DFT results

r2SCAN run on Cu3AsSe2S2 (C2) finished: C11 = 112 GPa, C12 = 60.9 GPa, C13 = 47.3 GPa, C22 = 99.2 GPa, C23 = 61.2 GPa, C33 = 116 GPa
r2SCAN run on SrSc2O4 (strontium scandium oxide) (Fd-3m) finished: C11 = 163 GPa, C12 = 126 GPa, C44 = 66.1 GPa
r2SCAN run on Mo2S3 (molybdenum sulfide) (P2_1/m) finished: C46 = 21.8 GPa
r2SCAN run on Zr-Ta compound ZrTa3 (Cmmm) finished: C11 = 211 GPa, C12 = 133 GPa, C13 = 144 GPa, C22 = 231 GPa, C23 = 110 GPa, C33 = 231 GPa
r²SCAN+U run on CaU(PO4)2 (Pnma) finished: C11 = 228 GPa, C12 = 37.1 GPa, C13 = 72.4 GPa, C22 = 263 GPa, C23 = 78.9 GPa, C33 = 291 GPa
r2SCAN run on Sn2(SO4)3 (P-1) finished: C11 = 88.0 GPa, C12 = 21.5 GPa, C13 = 8.6 GPa, C22 = 49.1 GPa, C23 = 13.9 GPa, C33 = 75.9 GPa
r2SCAN run on BaCaCoN2 (C2/m) finished: C11 = 129 GPa, C12 = 31.8 GPa, C13 = 24.0 GPa, C22 = 115 GPa, C23 = 53.2 GPa, C33 = 74.0 GPa
r²SCAN+rVV10 run on C13H10Cl2O3S (P-1) finished: C45 = -2.1 GPa, C46 = -0.5 GPa, C56 = 0.1 GPa